* hexagonal Au1 Sn1 in P6/mmm: LDA mean density of states in a window of roughly ±0.2 eV centred on E<sub>F</sub> 0.496 states/eV per atom
* hexagonal Au1 Ca1 P1 in P6<sub>3</sub>/mmc: r2SCAN (remark: without LO-TO splitting) ω<sub>max</sub>(Γ) 239 1/cm
* tetragonal Hf3 O8 Sn1 in I-42m, +1.2% equibiaxial strain in (001): DD-RSH-CAM calculated minimum direct band gap 6.546 eV
* CuCo3Pt2 in P2/m: EAM (force field) bulk modulus 192 GPa